DFT results

r2SCAN+rVV10 predicts that Ba3In2Sb4 [Pnnm] has a pressure coefficient of the band gap dE_g/dP of 11.1 meV/GPa, a calculated volumetric deformation potential of the energy gap of -0.34 eV, a calculated volume deformation potential of the minimum direct band gap of -0.34 eV and a bulk modulus of elasticity of 30.6 GPa.
r2SCAN+rVV10 gives cubic perovskite BaHfS3 a pressure coefficient of the band gap dE_g/dP of -20.9 meV/GPa, a calculated volumetric deformation potential of the energy gap of 1.75 eV, a calculated volume deformation potential of the minimum direct band gap of 2.52 eV and a bulk modulus of elasticity of 83.8 GPa.